Simulation summary

Task: estimate the PBEsol ΔSCF on r²SCAN+rVV10 geometries result for a Hf atom (bonded to 4 I, and to 2 O of the surface) of intact adsorbed HfI4 on clean m-HfO2(-111) (coverage 0.76 per nm²) (remark: its lab check passed, but had no case like this; less sure for a transition metal in a compound).
Answer: Hf 4f7/2 binding energy shift relative to the substrate peak 0.28 eV